We ran DFT-PBEsol on Zn$_6$STe$_5$ (space group P3m1) and found that its onset of strong absorption (10 per μm) is 2.638 eV, its reflectance at 589 nm is 29.53 %, its refractive index at 589 nm is 3.365, its extinction coefficient at 589 nm is 0.216, its refractive index at 193 nm is 1.316 and its extinction coefficient at 193 nm is 2.368.
When CaSmCrO$_4$ (space group Cmc2$_1$) is calculated with PBE+U, the volume is 12.8 Å³/atom.
We ran TASK on Mn$_5$Sn$_6$ (space group Immm) (remark: not the ground state) and found that its density of states within about 0.4 eV of the Fermi level is 0.573 states/eV per atom, its spin polarisation near the Fermi level is -38.15 % and its largest spin moment on one atom is 3.832 μB.
We ran MACE-MPA-0 (machine-learned potential) on TiAu$_6$Sn (space group C2/m) (biaxially strained by +1.5% in the (001) plane) (remark: doubtful: it relaxed to a cell whose proportions differ from the given one's by over 8%) and found that its energy relative to the unstrained cell is 1.229 meV/atom and its mean in-plane stress, positive in tension is 0.679 GPa.
We ran rVV10 on C$_{28}$H$_{12}$F$_4$N$_4$O$_2$S$_2$ (space group P$\bar{1}$) (pressure: 2 GPa) (remark: doubtful: the cell isn't fully relaxed) and found that its hole mass (harmonic mean over directions) is 0.966 m_e.
We ran DD-RSH-CAM on C$_8$H$_4$N$_2$ (space group P2$_1$/c) (pressure: 1 GPa) and found that its computed band gap is 5.61 eV.
We ran DFT-r2SCAN on V$_2$W$_2$Mo$_3$ (space group C2/m) (biaxially strained by -2.25% in the (001) plane) and found that its lattice constant a is 9.122 Å, its lattice constant b is 4.311 Å, its lattice constant c is 5.263 Å, its density is 12.22 g/cm³, its mean distance to the nearest neighbour is 2.618 Å and its shortest distance from W to its first shell of neighbours is 2.615 Å.
When SrZnSSe (space group R3m) is calculated with LDA+U, the mean electron mass is 0.14 m_e.